DFT results

Crystal	Space group	Theory	Density of states within about 0.4 eV of the Fermi level [states/eV per atom]	Highest zone-centre vibration of the computed cell [cm⁻¹]
In3Al2GaP6	#12	DFT-HSE06	0.368	293.5